Simulation summary

amorphous In-Ga-Zn-O (In:Ga:Zn = 4:1:1), O atom (bonded to 3 In and 1 Zn; 3.47 Å from the defect) at an O vacancy (charge +2; the missing O was bonded to 3 In and 1 Zn; nearest metals In at 2.4 Å, In at 2.4 Å, In at 2.5 Å, Zn at 2.5 Å and Zn at 3.2 Å) / DFT (r2SCAN) (remark: such values missed their lab check; a learned potential made the glass) / ¹⁷O NMR quadrupolar coupling parameter C_Q -1.63 MHz / η (EFG) 0.69